{"formula": "α-cristobalite SiO2(101) with 4.9 single silanols per nm²", "case": "band of the rock of NH2 bonded to N and Ru (mixed with the twist of NH2 bonded to N and Ru; one mode per cell) at the reacting site after the step O-Ru(EtCp)* + N2H4 → O-Ru(NHNH2)* + EtCpH (earlier: Ru(EtCp)(dmpd) binds at O-H and loses dmpd as Hdmpd; dmpd = 2,4-dimethylpentadienyl), 1.6 nm² cell", "xc": "PBEsol", "remark": "not checked against measurements; the product may have lower forms; less sure, as it couples to atoms that were held", "infrared intensity per cell for polarization perpendicular to the surface [km/mol]": 0.7}